DFT results

YSc5Rh3Pd3 [Imm2] was studied in r2SCAN, where its mean Y–neighbor distance (8 nearest neighbors) equals 2.905 Å.
Within r2SCAN, neutral Au_Zn in Au3Y4Zn [P4/mmm] (32-atom supercell) is found to have a density of electronic states g(E) within roughly 0.4 eV on either side of the Fermi level of 0.592 states/eV per atom.
a (11-20)-oriented Pt2SiSr surface [P6_222] (4.1-Å-thick slab) was studied in r2SCAN, where its density of electronic states g(E) within roughly 0.2 eV on either side of the Fermi level equals 0.335 states/eV per atom.
Within vdW-DF2, the (10-11) surface of Nb6Ni7 [R-3m] (12.4 Å film) is found to have a density of electronic states g(E) within roughly 0.2 eV on either side of the Fermi level of 1.154 states/eV per atom.
Within LDA, the (010) surface of AgGaSTe [Cc] (12.7 Å film) (remark: doubtful: it includes the strain energy of another functional's geometry) is found to have a surface energy σ of 0.43 J/m2.
The (110) surface of NiAsO4 [I41md] (13.2 Å film) was studied in r2SCAN, where its highest spin magnetic moment among all atomic sites equals 1.004 μ_B.
Neutral Se_C in C2SeSnZr4 [P-6m2] (32-atom simulation cell, with respect to the elemental phases) was studied in SevenNet-0 (machine-learned potential), where its formation energy E_f equals 0.17 eV.
Within r2SCAN, a (11-20)-oriented trigonal F6Li2Zr surface (5.0-Å-thick slab) is found to have a surface energy σ of 0.52 J/m2.
Within MS-PBEl, a (100)-oriented BaBiGePt2 surface [P2_1/m] (19.1-Å-thick slab) (remark: doubtful: it includes the strain energy of another functional's geometry) is found to have a surface energy σ of 0.60 J/m2.
a (010)-oriented AsGa3InSb3 surface [Cm] (13.8-Å-thick slab) was studied in HSE06 (remark: doubtful: it includes the strain energy of another functional's geometry), where its surface energy σ equals 0.32 J/m2.
Within r2SCAN, CdCu2GeS3Te [Cm] is found to have a volume per atom of 21.8 Å³ per atom.
Within SevenNet-l3i5 (machine-learned potential), Fe2NiW [I-4m2] is found to have a formation energy per atom of -0.06 eV per atom.
Within SCAN+rVV10, a (0001)-oriented Al3Mo2V2 surface [R-3m] (12.3-Å-thick slab) (remark: doubtful: it includes the strain energy of another functional's geometry) is found to have a surface energy σ of 2.38 J/m2.
A neutral Cd vacancy (site 1 of 2) in Cd2SnGeAs4 [I-4] (32-atom cell, from the pure elements) was studied in r²SCAN+D3(BJ) (remark: doubtful: it includes the strain energy of another functional's geometry), where its formation energy E_f equals 2.45 eV.
The (0001) surface of Ta2Mo5 [R-3m] (19.3 Å film) was studied in HSE06 (remark: doubtful: it includes the strain energy of another functional's geometry), where its surface energy σ equals 3.24 J/m2.
AgAlY [P-62m] was studied in PBEsol, where its volume per atom equals 20.6 Å³ per atom.